1. orthorhombic SrLa2Mg3Pd6Hg3 [F222, No. 22]: HSE06 computed Eg 0.00 eV
2. SrPtAs, thin (11-20)-oriented layer, about 11 Å thick (on the ordered crystal's own axes): LDA DOS within ~0.2 eV of EF 0.476 states/eV per atom
3. rhombohedral ScInTe2 [R-3m, No. 166]: PET-MAD-S 1.6 (machine-learned potential) (remark: without LO-TO splitting) top zone-centre optical mode 226 cm^-1
4. (110)-oriented monoclinic Pd5Al6 surface [C2/m, No. 12], 11.0 Å film: vdW-DF3-opt1 (remark: doubtful: it includes the strain energy of another functional's geometry) surface energy per unit area 1.73 J m⁻²
5. (110)-oriented orthorhombic Fe7Co surface [Fmmm, No. 69], 4.0 Å film: r²SCAN DOS within ~0.2 eV of EF 0.915 states/eV per atom, spin polarisation in the vicinity of the Fermi level -67.70 %, highest spin magnetic moment among all atomic sites 3.089 Bohr magnetons
6. AlGeO3 [P-31m]: r²SCAN a-axis length 4.821 angstrom, c 5.785 angstrom, volumetric mass density 4.209 g/cm^3, avg. NN distance rNN 1.805 angstrom, shortest interatomic contact 1.783 angstrom
7. Fe4ZnGaC2 [P-6m2], neutral Fe-on-Zn antisite, 32-atom cell, from the pure elements: OFR2 (remark: doubtful: it includes the strain energy of another functional's geometry) formation energy E_f 0.55 eV
8. orthorhombic ScIn3GaN5 [Imm2, No. 44], Ge dopant on an In site (site 1 of 3), 1 in 15: GGA-PBEsol ΔE_sub -0.50 eV
9. Ca2Ag, thin (10-10)-oriented layer, about 7 Å thick: HSE06 DOS within ~0.2 eV of EF 0.726 states/eV per atom
10. orthorhombic ZrPd2Cu [Pmmn, No. 59], Ta dopant on a Zr site, 1 in 8: r²SCAN a-axis length 4.587 angstrom, lattice parameter b 5.551 angstrom, c 4.841 angstrom, average bond length at the dopant site (12 nearest neighbors) 2.759 angstrom, ΔV_atom/V_atom -0.847 %
11. trigonal AgZnIn [P3m1, No. 156]: GGA-PBEsol (remark: doubtful) DOS within ~0.4 eV of EF 0.325 states/eV per atom
12. Au2Al [Pnma], (100) surface, 13.6 Å film: SOGGA computed Eg 0.00 eV [measured: bulk Au2Al (phase not stated): band gap 0 eV (metallic, no gap)]
13. tetragonal Cr2CoNi5 [I4/mmm, No. 139]: r²SCAN (remark: doubtful) net spin moment 0.42 μ_B/atom
14. hexagonal Ba6GaBiSb [P-6, No. 174]: PET-MAD-S 1.6 (machine-learned potential) GH 12.49 GPa, Hill-averaged Young's modulus 31.78 GPa, frequency of the highest optical mode at Γ in the computed cell 111.5 cm^-1, ΔH_mix relative to Ba6GaSb2 (P-62m) and Ba6GaBi2 (P-62m) 0.331 meV atom⁻¹, VRH Poisson's ratio 0.272, longitudinal sound speed in the polycrystalline material 2.749 km s⁻¹
15. Ba2CaTeO6, thin (110)-oriented layer, about 12 Å thick: GGA-PBEsol IP 5.42 eV
16. monoclinic GeSi3C [Cm, No. 8], neutral vacant Ge site (next to 3 C and 1 Si), 40-atom cell, from the pure elements: r2SCAN+SOC formation energy E_f 3.37 eV
17. (100)-oriented tetragonal Ag4Cu surface [I4/m, No. 87], 9.5 Å film: MEAM (force field) surface energy per unit area 1.02 J m⁻²
18. YPt2In [P21/m], (010) surface, 8.7 Å film: HSE06 computed Eg 0.00 eV
19. (110)-oriented tetragonal CrCo4 surface [I4/m, No. 87], 11.6 Å film: GGA-PBEsol (remark: doubtful) vacuum work function 4.47 eV
20. hexagonal trivanadium tetrasulfide [P63/m, No. 176], Mo dopant on a vanadium site, 1 in 12: GGA-PBEsol ΔE_sub 0.81 eV
21. tetragonal ScTiCu4Al2 [I41/amd, No. 141]: r²SCAN V/N 14.0 Å³/atom
22. monoclinic SnGe5Si8 [Cm, No. 8], neutral vacant Ge site (next to 3 Si and 1 Sn), 42-atom cell, from the pure elements: LDA (remark: doubtful: it includes the strain energy of another functional's geometry) formation energy E_f 2.11 eV
23. NbSe2 [P63/mmc]: optB88-vdW DOS within ~0.4 eV of EF 0.638 states/eV per atom
24. hexagonal V5CAs3 [P63/mcm, No. 193], Mo dopant on a vanadium site (8-fold site), 1 in 20: PET-OMat-S (machine-learned potential) ΔE_sub 0.87 eV
25. tetragonal Pt4Ag5 [I4/mmm, No. 139], neutral vacant Pt site, 27-atom cell: r²SCAN average outward breathing displacement of the defect's nearest neighbours -0.036 angstrom, largest displacement of a host atom 0.183 angstrom
26. Pd4Cu3Sn2 [C2/m]: LDA computed Eg 0.00 eV
27. monoclinic Cs2P2MnSe6 [P21/c, No. 14]: WC highest spin magnetic moment among all atomic sites 4.183 Bohr magnetons
28. Ir3RhSi4 [Pm], In substituting for Si (site 3 of 4), 1 in 16: r²SCAN a-axis length 5.600 angstrom, lattice parameter b 3.216 angstrom, c 6.333 angstrom, average bond length at the dopant site (8 nearest neighbors) 2.701 angstrom, ΔV_atom/V_atom 1.897 %
29. tetragonal VPt2Si3 [P-4m2, No. 115]: r²SCAN DOS within ~0.4 eV of EF 0.455 states/eV per atom, spin polarisation in the vicinity of the Fermi level 63.09 %, highest spin magnetic moment among all atomic sites 1.059 Bohr magnetons
30. LaCrS3 [Pnma], (010) surface, 7.5 Å film: HSE06 surface energy per unit area 0.86 J m⁻²
31. LaAuIn, thin (001)-oriented layer, about 12 Å thick (on the ordered crystal's own axes), with Ca for the outermost La: r²SCAN vacuum work function 3.05 eV
32. Rb2OsF6 [Fm-3m]: vdW-DF-cx DOS within ~0.4 eV of EF 0.466 states/eV per atom, spin polarisation in the vicinity of the Fermi level -99.21 %, highest spin magnetic moment among all atomic sites 1.451 Bohr magnetons